First-principles data

Calculations on Cu2GeSe3 (Cmc21) with DFT (r2SCAN) yield an n-type DOS effective mass of 0.062 m₀, a 300 K effective density of conduction-band states NC of 3.9e+17 per cm³, an energy separation to the next conduction band of 0.55 eV, a hole effective mass of 1.2 m₀, a DOS effective mass m*_DOS (holes) of 1.8 m₀ and a VB effective density of states at room temperature of 5.8e+19 per cm³. When Cu2GeSe3 (Imm2) is measured, the hole mass is 0.4 m_e.
With r²SCAN+rVV10, we obtain for BiCaBa (I4/mmm) a resistivity–mean free path product along the worst axis of 650 ×10⁻¹⁶ Ω m².
With r²SCAN+rVV10 shifted to the HSE06 gap, we obtain for SrI2 (Pbca) a direct absorption edge (α = 1 μm⁻¹) of 5.05 eV, a calculated absorption onset relative to the band gap of 0.11 eV, a direct absorption edge (α = 10 μm⁻¹) of 5.31 eV, an α at 589 nm (direct transitions only) of 0.00 per μm and a photovoltaic efficiency limit of a 0.5 μm film from direct optical transitions of 0.0 %.
With DFT (r2SCAN), we obtain for IrLaC2 (Cc) a C11 of 240 GPa, a C12 of 122 GPa, a C13 of 111 GPa, a C22 of 235 GPa, a C23 of 116 GPa and a C33 of 384 GPa.
With r²SCAN+rVV10, we obtain for SnInSb (P3m1) a centre of gravity of the occupied Sn 5p states with respect to the Fermi energy of -3.24 eV, an antimony 5s occupation number per atom of 1.6, a centre of gravity of the occupied Sb 5s states with respect to the Fermi energy of -9.35 eV, an antimony 5p occupation number per atom of 3.4 and a centre of gravity of the occupied Sb 5p states with respect to the Fermi energy of -3.02 eV.
Calculations on La4Ir2Cu (C2/m) with DFT (r2SCAN) yield a CIELAB lightness L* of 73, a CIELAB a* (+ red, − green) of 4, a CIELAB b* (+ yellow, − blue) of 7 and a C*ab of 8.
With DFT (r2SCAN), we obtain for GaRuSc (P-62m) a mean atoms-in-molecules (AIM) charge on Sc of 1.57 e, a mean atoms-in-molecules (AIM) charge on Ru of -1.10 e and a mean atoms-in-molecules (AIM) charge on Ga of -0.47 e.
Calculations on Ti4Fe2Ba2O13 (C2/m) with r²SCAN+U shifted to the HSE06 gap yield a RI at 589 nm (along a) of 2.17, a refractive index nb at 589 nm of 2.22 and an index of refraction at 589 nm for light polarized perpendicular to the ab-plane of 2.27.
Calculations on PtF5 (P21/c) with r²SCAN+rVV10 yield an enthalpy of formation of -1.33 eV/atom.
With DFT (r2SCAN), we obtain for Sb2P5O16 (Pc) a VB effective density of states at room temperature of 2.4e+20 per cm³, an energy separation to the next valence band of the same spin of 0.00 eV and an energy offset to the valence-band maximum of the other spin channel of 0.72 eV.
With r²SCAN+SOC, we obtain for Ba3ScAs3 (P21/c) a spin splitting ΔEVB of 0.00 meV, a VB spin-splitting coefficient α of 0.00 eV Å, a conduction-band spin splitting Δc of 0.00 meV and a conduction-band spin-splitting coefficient α of 0.00 eV Å.
With DFT (r2SCAN), we obtain for Tl4Y5Li4 (I4/m) a total spin magnetic moment with spin-orbit coupling of 1.14 μB per formula unit.